DFT results

## the gas-phase dissociation AlCl(NH3)⁺ → AlCl + NH3⁺
ωB97M-V//ωB97X-D3(BJ) results
remark: not checked against measurements
0 K dissociation energy: 3.20 eV

## VO⁺ + Br dissociation pathway of isolated VOBr⁺
ωB97M-V//ωB97X-D3(BJ) results
remark: not checked against measurements
0 K dissociation energy: 2.19 eV

## gas-phase dissociation c-C5HF7⁺ → C5F7 (SMILES FC1=[C]C(F)(F)C(F)(F)C1(F)F) + H⁺, parent molecule: 1,3,3,4,4,5,5-heptafluorocyclopentene
ωB97M-V//ωB97X-D3(BJ) results
remark: not checked against measurements
0 K dissociation energy: 7.43 eV

## gas-phase dissociation WO2Me2⁻ → WO2Me⁻ + CH3
ωB97M-V//ωB97X-D3(BJ) results
remark: not checked against measurements
0 K dissociation energy: 2.86 eV

## the gas-phase dissociation TiF4(py)⁺ (in loosely held pieces) → TiF4⁺ + pyridine, py: pyridine
ωB97M-V//ωB97X-D3(BJ) results
remark: not checked against measurements
0 K dissociation energy: 5.44 eV

## gas-phase reaction RhBr(CO)⁻ → RhBr⁻ + CO
ωB97M-V//ωB97X-D3(BJ) results
remark: not checked against measurements
0 K dissociation energy: 2.84 eV

## gas-phase dissociation FeCp(SiH3)(CO)⁺ (rearranged) → Fe(SiH3)(CO)⁺ + Cp
ωB97M-V//ωB97X-D3(BJ) results
remark: not checked against measurements; a ground state's spin is unsure; spin-contaminated
0 K dissociation energy: 3.87 eV

## breakup of the free negative ion IrBr⁻ into atomic iridium and Br⁻
ωB97M-V//ωB97X-D3(BJ) results
remark: not checked against measurements; includes a large, rough spin-orbit shift; a ground state's spin is unsure
0 K dissociation energy: 1.65 eV

## gas-phase reaction ReCl₃⁻ → ReCl₂⁻ + Cl
ωB97M-V//ωB97X-D3(BJ) results
remark: not checked against measurements; a ground state's spin is unsure; the ion may have a lower form
0 K dissociation energy: 3.39 eV

## reaction AlF(NH₂)⁺(g) → Al(NH₂)(g) + F⁺(g)
ωB97M-V//ωB97X-D3(BJ) results
remark: not checked against measurements
0 K dissociation energy: 14.70 eV

## the gas-phase dissociation GeH(OH)2⁻ → Ge(OH)2 + H⁻
ωB97M-V//ωB97X-D3(BJ) results
remark: not checked against measurements
0 K dissociation energy: 2.19 eV

## gas-phase dissociation GeCl4(NHMe2)⁻ → GeCl4⁻ + HNMe2
ωB97M-V//ωB97X-D3(BJ) results
remark: not checked against measurements
0 K dissociation energy: 0.34 eV

## gas-phase reaction SbHBr⁻ → SbH⁻ + Br
ωB97M-V//ωB97X-D3(BJ) results
remark: not checked against measurements
0 K dissociation energy: 3.01 eV

## unimolecular decomposition of the isolated Ni(CO)₃(N₂) cation to Ni(CO)₂(N₂) + CO⁺
ωB97M-V//ωB97X-D3(BJ) results
remark: not checked against measurements; far from the other functionals; the double hybrid and the other functionals disagree
0 K dissociation energy: 7.78 eV

## the gas-phase dissociation Mo(NtBu)2Br⁻ → Mo(NtBu)Br⁻ + NtBu
ωB97M-V//ωB97X-D3(BJ) results
remark: not checked against measurements; far from the other functionals
0 K dissociation energy: 4.67 eV

## gas-phase reaction ZrF(OH)₂⁻ → Zr(OH)₂⁻ + F
ωB97M-V//ωB97X-D3(BJ) results
remark: not checked against measurements
0 K dissociation energy: 6.81 eV

## gas-phase dissociation ZnEt(NHtBu)⁻ → Zn(NHtBu)⁻ + C2H5
ωB97M-V//ωB97X-D3(BJ) results
remark: not checked against measurements; the ion is at best metastable
0 K dissociation energy: 1.37 eV

## gas-phase dissociation WO(OMe)⁻ → W(OMe) + O⁻
ωB97M-V//ωB97X-D3(BJ) results
remark: not checked against measurements; a ground state's spin is unsure
0 K dissociation energy: 7.51 eV

## the gas-phase dissociation SiCl3(acac)⁺ (in loosely held pieces) → SiCl3 + acac⁺ (rearranged), acac: acetylacetonato
ωB97M-V//ωB97X-D3(BJ) results
remark: not checked against measurements
0 K dissociation energy: 3.71 eV

## gas-phase elimination of an atomic bromine anion from MoO₂Br⁻ to leave MoO₂
ωB97M-V//ωB97X-D3(BJ) results
remark: not checked against measurements; a ground state's spin is unsure
0 K dissociation energy: 3.25 eV

## gas-phase dissociation SnF4(OH2)⁺ (in loosely held pieces) → SnF4 + H2O⁺
ωB97M-V//ωB97X-D3(BJ) results
remark: not checked against measurements; DFT may falsely share the charge between the ion's pieces
0 K dissociation energy: 1.20 eV

## dissociation of gaseous Co(CO)₂(NO)(NH₃)⁻ into Co(CO)₂(NH₃) and NO⁻
ωB97M-V//ωB97X-D3(BJ) results
remark: not checked against measurements; spin-contaminated; the ion is at best metastable
0 K dissociation energy: 2.01 eV

## Pd⁺ production from gas-phase PdO⁺ by loss of atomic oxygen
ωB97M-V//ωB97X-D3(BJ) results
remark: not checked against measurements; includes a large, rough spin-orbit shift
0 K dissociation energy: 1.53 eV

## ZrF₃⁺ + Cl dissociation pathway of isolated ZrF₃Cl⁺
ωB97M-V//ωB97X-D3(BJ) results
remark: not checked against measurements
0 K dissociation energy: 1.11 eV

## the gas-phase dissociation SiCl3(OH)⁺ → SiCl2(OH)⁺ + Cl
ωB97M-V//ωB97X-D3(BJ) results
remark: not checked against measurements
0 K dissociation energy: 1.08 eV

## breakup of the free negative ion CoCl⁻ into atomic cobalt and Cl⁻
ωB97M-V//ωB97X-D3(BJ) results
remark: not checked against measurements; the double hybrid and the other functionals disagree
0 K dissociation energy: 1.93 eV

## the gas-phase dissociation ZrF(NH2)⁻ → Zr(NH2)⁻ + F
ωB97M-V//ωB97X-D3(BJ) results
remark: not checked against measurements
0 K dissociation energy: 6.99 eV

## the gas-phase dissociation GaF3(C2H4)⁻ (rearranged) → GaF3⁻ + C2H4
ωB97M-V//ωB97X-D3(BJ) results
remark: not checked against measurements
0 K dissociation energy: 0.66 eV

## the gas-phase dissociation GaMe(NHMe)⁻ → Ga(NHMe) + CH3⁻
ωB97M-V//ωB97X-D3(BJ) results
remark: not checked against measurements
0 K dissociation energy: 2.27 eV

## the gas-phase dissociation Mg(NMe2)(OH)⁺ → Mg(OH)⁺ + NMe2
ωB97M-V//ωB97X-D3(BJ) results
remark: not checked against measurements; a structure keeps a stray imaginary mode
0 K dissociation energy: 2.88 eV

## dissociation of Ni(N₂)⁺ into Ni and N₂⁺ in the gas phase
ωB97M-V//ωB97X-D3(BJ) results
remark: not checked against measurements; unsure, as CCSD(T) disagrees
0 K dissociation energy: 9.56 eV

## gas-phase dissociation ZnMe(NHMe)⁺ → ZnMe + NHMe⁺ (rearranged)
ωB97M-V//ωB97X-D3(BJ) results
remark: not checked against measurements
0 K dissociation energy: 1.34 eV